Simulation summary

According to optB88-vdW, Hf8Zn11GaAl12 [Fmmm] (remark: doubtful: the average over energy may be far from the value at the Fermi level itself, and can even change the other way) has a DOS near E_F (about ±0.4 eV) of 0.277 states/eV per atom.

According to r²SCAN, V_{Br}^0 (2-fold site) in potassium tribromide (KBr3) [R-3m] (32 atoms per supercell) has an average outward breathing displacement of the defect's nearest neighbours of -0.031 Å and a maximum host-atom displacement of 0.104 Å.

At the r²SCAN+rVV10 level, Zr4RuRh3 [Amm2] shows a volume per atom of 18 Å^3/atom.

According to GGA-PBEsol, Al_{Ni} in Ni3In2Se2 shandite (substituted fraction x = 1/12) has a DOS near E_F (about ±0.4 eV) of 0.464 states/eV per atom.